Computed values

| crystal | system | functional | remark | result |
|---|---|---|---|---|
| random fcc Cu<sub>0.833</sub>Al<sub>0.167</sub> alloy with an intrinsic stacking fault on (111) | unsegregated | r2SCAN | rough | normal expansion of the fault 0.00 angstrom |
| B4 zinc(II) oxide | tin–vacancy defect pair (Sn<sub>Zn</sub>–V<sub>Zn</sub>), charge +1, spin 1/2, about C1 symmetry, nucleus: O with 4 Zn at 1.96 to 1.99 Å, 3.0 Å from the atom with the most spin | r2SCAN on HSE06 geometries | - | nuclear quadrupole coupling constant of ¹⁷O -0.68 MHz; ∫(ρ↑ − ρ↓) dV over the atom's Voronoi cell 0.045 electrons |
| amorphous form of InGaZnO<sub>4</sub> | O atom (bonded to 3 In and 1 Ga; 3.45 Å from the defect) at an O vacancy holding one H (charge -1; as H on metal; the missing O was bonded to 1 In, 1 Ga and 1 Zn; nearest metals In at 1.9 Å, Ga at 2.1 Å, Zn at 2.1 Å, Ga at 2.8 Å and Ga at 3.2 Å) | r2SCAN | such values missed their lab check; a learned potential made the glass; it may ionize in a larger cell; metals trap two of the electrons, and in HSE06 such forms are almost never as stable as charge +1 | C_Q (e²qQ/h) of ¹⁷O 1.93 MHz; quadrupole asymmetry parameter η 0.69 |
| N interstitial at the coincidence-site interface between Si-terminated NiSi<sub>2</sub>(111) and Ta-terminated WC-type TaN(0001) | area per solute 0.88 nm², supercell with 7:12 surface cells, rotation angle 10.9°, in-plane strains in TaN of -1% and -1% | PBEsol | the same calculation in r2SCAN missed its lab check; an idealized interface, with no sites tried inside the TaN; the conductor would break within itself first | Rice-Wang strengthening energy per solute atom (positive = strengthening, negative = embrittling), solute remaining on the TaN surface -1.82 eV |